Ga₅Ag₅Te₆S₄ [I4̄2d] was studied in r²SCAN+rVV10, where its density equals 5.66 g/cm³ and its cohesive energy equals 3.31 eV/atom.
PtNa₂H₆ [P6₃mc] was studied in r2SCAN, where its volume equals 10.7 Å³/atom.
InP containing 1×10¹⁴ Cd atoms/cm³ and strained by +0.52% was studied in effective-mass theory with HSE06 parameters and dopant level (remark: the next with an even envelope), where its splitting to the next level equals 25.2 meV.
the 1:1:1 As/OH/Sb-terminated Si(111) surface (ε = +1.4%) was studied in PBEsol (remark: counted from the hydrogen-terminated face), where its added surface stress equals 0.296 N/m.